Computed values

crystal	space group	case	theory	remark	result
Pb2O3	No. 63	+2% uniaxial strain along [100]	GGA-PBEsol	-	strain-induced change in total energy 3.308 meV per atom; axial stress under uniaxial loading (tensile positive) 3.693 GPa
gamma-TiH	No. 131	-1.2% biaxial strain in the (001) plane	r²SCAN	without LO-TO splitting	top zone-centre optical mode 1452 cm^-1
LaNi2Ge2	No. 139	-	PET-OMat-S (machine-learned potential)	without LO-TO splitting	top zone-centre optical mode 233 cm^-1
K2CrI6O18	No. 2	-	PBE+U	-	a-axis lattice constant 7.608 Å; length of lattice vector b 7.663 Å; unit cell dimension c 7.721 Å
GaS	-	freestanding sheet, +4.8% biaxial strain in its plane	GGA-PBE	-	lowest zone-center optical phonon frequency (negative if imaginary) 67.15 cm^-1
PdNiGeSi	No. 6	-	GGA-PBEsol	-	shortest Ni–X distance (X in the first shell) 2.374 Å; maximum first-shell Ni–neighbour separation r_max 2.880 Å
Ti4CrFe2Cu	R3m	-	r²SCAN	doubtful: it includes the strain energy of another functional's geometry	E_f -0.06 eV per atom
ordered Ge0.5Si0.5O2	No. 113	-	r²SCAN	-	hole effective mass (harmonic mean over directions) 1.287 m0
CaZn2P2	No. 164	+2% biaxial strain in the (0001) plane, other dimensions held	SCAN	-	hole effective mass (harmonic mean over directions) 0.249 m0; strain-induced change in total energy 8.748 meV per atom; average in-plane stress (tensile positive) 3.702 GPa
Ga7P4Sb3	No. 8	Cm order with 52% unlike pairs	GGA-PBEsol	doubtful: it includes the strain energy of another functional's geometry	E_f -0.22 eV per atom
SiNi3	No. 221	-	r²SCAN	-	average Fermi velocity 1.725 10⁵ m/s
ZnGePAs	R3m	+2% biaxial strain in the (0001) plane	GGA-PBE	-	DOS within ~0.2 eV of EF 0.228 states/eV per atom; average Fermi velocity 4.097 10⁵ m/s; strain-induced change in total energy 7.301 meV per atom; average in-plane stress (tensile positive) 2.637 GPa